Simulation summary

Crystal	Case	Functional	Remark	Result
amorphous oxide of Ga and Zn in the atomic ratio 1:1	O atom (of a hydroxyl; neighbours Zn at 1.96 Å (which has 4 O), Zn at 2.04 Å (4 O), Zn at 2.12 Å (4 O); H at 0.979 Å; 0.98 Å from the defect) at interstitial H (charge +1; as a hydroxyl; nearest metals Zn at 2.4 Å, Zn at 2.4 Å, Zn at 2.6 Å, Ga at 2.7 Å and Zn at 2.7 Å), spectrum broadened by 1 eV, photon energies calibrated using the experimental ZnO peak	r2SCAN with half a core hole	not checked against measurements; a learned potential made the glass; includes a lasting rearrangement of the glass	peak cross-section of the O K-edge absorption (1st of 2 peaks) 1.44 Mb; peak cross-section of the O K-edge absorption (2nd of 2 peaks) 0.69 Mb
AlN	nearest-neighbor B_Al–Ge_Al pair, charge 0, spin 1/2, about C1 symmetry, nucleus: Al with 4 N at 1.88 to 1.89 Å, 3.18 Å from the atom with the most spin	DD-PBE0 on HSE06 geometries	this charge is never the stable one; the isotropic part lacks core polarization	isotropic ²⁷Al hyperfine coupling a 16.5 MHz; axial ²⁷Al hyperfine coupling b (A∥ = a + 2b) 1.37 MHz
pristine (0001) facet of Ru	ordered monolayer of the alkyne C12H5F17 (R-C≡CH → RCC* + ½ H2, R = 1H,1H,2H,2H-perfluorodecyl), coverage 2.27 molecules nm⁻², 1 per surface cell	r2SCAN+rVV10 on rev-vdW-DF2 geometries	this kind of calculation missed its lab check; such changes were mostly too negative	change in work function on coating 0.22 eV
loss of one H atom from adsorbed H2O2 to the Mo(110) surface, leaving OOH* and H*, at an oxygen precoverage of 10.7 atoms per nm²	supercell area of 1.12 nm²	optB88-vdW//rev-vdW-DF2	the same calculation in rev-vdW-DF2 missed its lab check on clean surfaces' barriers; an adsorbed state may be short-lived; the layer has a lower arrangement that the search missed; only an estimate, as no saddle converged	activation barrier from the adsorbed reactant 0.98 eV
GaAs	nearest-neighbor As_Ga–V_Ga pair, q = -2, S = 1/2, approximate Cs symmetry	r2SCAN on HSE06 geometries	-	net spin on all the As atoms 0.83 electrons; net spin on all the Ga atoms 0.17 electrons
4H-SiC	nearest-neighbor Si_C–Ti_Si pair, 4H polytype, charge +1, spin 1/2, on the quasi-cubic site of C and the quasi-cubic site of Si, about C3v symmetry, nucleus: Si with 4 C at 1.88 to 2.00 Å, 6.66 Å from the atom with the most spin	HSE06	the isotropic part lacks core polarization	principal ²⁹Si hyperfine value (smallest in size) -14.2 MHz; principal ²⁹Si hyperfine value (middle in size) -14.2 MHz; principal ²⁹Si hyperfine value (largest in size) -22.3 MHz
(Sr, Zr)-codoped w-GaN with Sr on 4.17% and Zr on 4.17% of cation sites	zero stress, single Ga44Sr2Zr2N48 SQS, homogeneous polarization switching via the nonpolar h-BN-like phase	r2SCAN+rVV10	-	volume per cation site (at the transition state) 23.09 Å³; c/a ratio (at the transition state) 1.405; calculated band gap (at the transition state) 1.74 eV
α-Al2O3	nearest-neighbor Cl_O–Zn_Al pair, charge +1, spin 1/2, about C1 symmetry, nucleus: Al with 5 O at 1.78 to 2.03 Å and 1 Cl at 2.25 Å, 2.03 Å from the atom with the most spin	DD-PBE0 on HSE06 geometries	-	net spin on the atom (in its Voronoi cell) -0.006 electrons